DFT results

At the DFT (r2SCAN) level, diffusion of the Si vacancy along the coincidence interface of tetragonal MoSi2(110) with Ta-terminated WC-type TaN(0001) (matched at 4:9 surface cells, rotated by 0.1°, TaN strained by 2.8% and 2.5%) (remark: this method missed its lab check; an idealized interface) shows a defect segregation energy with respect to bulk MoSi₂ (negative = bound) of -1.94 eV.
According to DFT (r2SCAN), diffusion of the Si self-interstitial along the (112)[1-10] symmetric tilt grain boundary in C11b MoSi2 (remark: not checked against measurements) has a defect segregation energy with respect to bulk MoSi₂ (negative = bound) of -4.51 eV.
According to DFT (PBEsol), diffusion of the Si self-interstitial along the coincidence interface of tetragonal MoSi2(110) with N-terminated wurtzite AlN(000-1) (matched at 4:9 surface cells, rotated by 0.1°, AlN strained by -2.8% and -3.1%) (remark: the same calculation in r2SCAN missed its lab check; an idealized interface) has a defect segregation energy with respect to bulk MoSi₂ (negative = bound) of -5.37 eV.